DFT results

formula; symmetry; theory; formation energy [eV/atom]
SrV5As4O17; P4; r2SCAN+U; -2.1
Sc3Mg2Zr2Nb4Al9; R3m; DFT-r2SCAN; -0.4
TiMnFe2Ni4Sb4; P-42m; DFT-r2SCAN; -0.3
Zr3Pb2B4; P-3m1; r2SCAN+rVV10; -0.7
Rb6V2O7(O2); P21; DFT-r2SCAN; -2.2
NH4Mo7S14·3NH3; P3; r2SCAN+rVV10; -0.7
Co2Ni2Ge; R-3m; DFT-r2SCAN; -0.1
ScPd2; P6222; r2SCAN+rVV10; -0.9